Q: What does PBEsol give for Al at the In position (site 2 of 3) in In₃Ga₄P₇ [P1] (1/6 substitution)?
A: The substitution energy is -0.8 eV.

Task: estimate the LDA result for Bi at the Te position (next to 3 Sb) in GST124 (GeSb₂Te₄) [R3m] (1/16 substitution).
Answer: substitution energy 0.2 eV